{"formula": "selenium-doped R3m InGaZnO4 with a dopant concentration of 1.4×10²¹ cm⁻³ (2.78% of the oxygen sites)", "case": "crystal with Ga and Zn in separate layers, periodic array of neutral dopants, site beside 1 Ga and 3 Zn, at the undoped r2SCAN lattice, site symmetry m, no spin-orbit coupling", "xc": "HSE06 on r²SCAN geometries", "remark": "not checked against measurements; another form is close in energy, and other methods may prefer it; the valence band edge is ill-defined", "computed mean energy of the Se p level in the gap (above the valence band edge) [eV]": 0.64, "computed bottom of the Se p level in the gap (above the valence band edge) [eV]": 0.53, "computed top of the Se p level in the gap (above the valence band edge) [eV]": 0.76, "electron occupancy of the Se p-derived defect level in the gap [%]": 100, "share on Se of the Se p level in the gap [%]": 37}
{"formula": "heavily selenium-doped β-Ga2O3 (C2/m) with dopants occupying 2.78% of the oxygen sites (1.6×10²¹ atoms/cm³)", "case": "periodic array of neutral dopants, site beside 3 Ga (1 of them tetrahedral), at the undoped r2SCAN lattice, no spin-orbit coupling", "xc": "HSE06 on r²SCAN geometries", "remark": "not checked against measurements", "computed mean energy of the Se p level in the gap (above the valence band edge) [eV]": 0.93, "computed bottom of the Se p level in the gap (above the valence band edge) [eV]": 0.50, "computed top of the Se p level in the gap (above the valence band edge) [eV]": 1.17, "electron occupancy of the Se p-derived defect level in the gap [%]": 100, "share on Se of the Se p level in the gap [%]": 38}